First-principles data

indium gallium aluminum arsenide InGaAlAs3 (P3m1), (11-20) surface plane, 6.2 Å thick film by GGA-PBEsol -> conduction band minimum below the vacuum level 4.85 eV
(001)-oriented marcasite-type chromium diantimonide surface, 7.8 Å thick film by r²SCAN (remark: not the ground state) -> vacuum work function 4.44 eV
Ge3Si3N8 (P-6), C(N) (next to 3 Si), 1 in every 16 substituted by HSE06@PBE -> computed largest gap near EF 1.905 eV, computed HOMO-LUMO energy gap ΔEHL 1.905 eV, total magnetization of the cell 1 μB, largest local spin magnetic moment μ_spin 0.231 μB
tungsten molybdenum chromium nitride WMo2CrN4 (P-3m1), (11-20) surface plane, 5.6 Å thick film by LDA (remark: doubtful) -> vacuum work function 4.58 eV
(100)-oriented trisodium orthovanadate surface (I-42m), 12.5 Å thick film by r²SCAN -> surface energy 0.85 J/m2
scandium niobium silicide ScNbSi2 (Pmc2_1), (010) surface plane, 5.2 Å thick film by GGA-PBE -> average nearest-neighbor distance ⟨dNN⟩ 2.534 Å, z_max − z_min of the slab's atomic positions 4.302 Å, shortest interatomic distance 2.402 Å
Ta2O5 (Cmmm), (010) surface, 19.7 Å film by HSE06@PBE -> computed bandgap 2.79 eV [experiment: bulk Ta2O5 (phase not stated): band gap 4.2 eV (300 K)]
SiSSe, two-dimensional crystal by GGA-PBEsol -> harmonic average of the effective mass of holes over crystal directions 0.399 m_e
PtSSe (P-3m1), two-dimensional crystal, 1-layer by PBE+D3(BJ) (remark: doubtful) -> ionization potential 6.32 eV
(0001)-oriented β-trigermanium tetranitride surface, 6.2 Å thick film by PBE+D3(BJ) -> conduction band minimum below the vacuum level 5.23 eV
NbWS3Se (P3m1), neutral W interstitial, 24-atom cell by rev-vdW-DF2 -> N(E) within ~0.4 eV of EF 0.339 states/eV per atom
(100)-oriented calcium pernitride surface (I4/mmm), 9.0 Å thick film by GGA-PBE -> N(E) within ~0.2 eV of EF 0.595 states/eV per atom